Calculated properties

- MgAgSn(110) surface (#139), 4.5-Å-thick slab: r2SCAN+SOC mean density of states in a window of roughly ±0.2 eV centred on E$_{F}$ 0.254 states/eV per atom
- Ti$_{2}$ZnGe$_{3}$, (110)-cut slab, around 8 Å in thickness, indices relative to the ordered structure's axes, outermost Ti exchanged for Zr: HISS mean density of states in a window of roughly ±0.2 eV centred on E$_{F}$ 0.292 states/eV per atom